Computed values

Cs3CdTl5 (Cmcm, orthorhombic); r2SCAN+rVV10; net spin moment 0.00 μB/atom